## Zn(C₂H₅)₂ on iridium(111) with a Me-amd precoverage of 2.5 per nm², 1.61 nm² cell, Me-amd: N,N'-dimethylacetamidinate
rev-vdW-DF2 results
remark: an adsorbed state may be short-lived
shortest Zn–Ir bond length between adsorbate and surface: 2.55 Å
longest zinc-carbon bond length in the adsorbate: 2.06 Å
C–C bond length in the adsorbate: 1.52 Å